First-principles data

formula  system  functional  remark  shortest bond length between an O atom of the adsorbate and an Ti atom of the surface [angstrom]
H2O on the clean Ti-terminated TiN(111) surface  1.08 intact molecules per nm²  vdW-DF2  at best metastable, as a reacted form is lower in r2SCAN+rVV10  2.25